reaction MoO2Br2(g) + 5 SiH2I2(g) → MoSi2(s) + SiBr2(g) + 2 SiO(g) + 5 H2(g) + 5 I2(g) / ωB97M(2) with measured sublimation enthalpies and rev-vdW-DF2's formation energy of the solid (remark: the same calculation in ωB97M-V missed its lab check) / ΔH_298K for the reaction 8.09 eV